amorphous InGaZnO4 (cooled at 3 K/ps), In atom (bonded to 6 O; 2.83 Å from the defect) at an O vacancy holding two H (charge +2; as one H on metal and a hydroxyl; the missing O was bonded to 1 In, 1 Ga and 2 Zn; nearest metals Ga at 1.9 Å, Zn at 2.1 Å, Zn at 2.5 Å, In at 2.6 Å and Ga at 3.5 Å); r2SCAN (remark: not checked against measurements; a learned potential made the glass; includes a lasting rearrangement of the glass; without the cell's charged background, about 0.2 eV higher per unit of positive charge; with the core hole its sign may differ); initial-state ΔBE(In 1s) vs. the In mean in the defect-free film -0.05 eV; initial-state In 1s core-level binding energy shift relative to the same atom in the defect-free structure 0.34 eV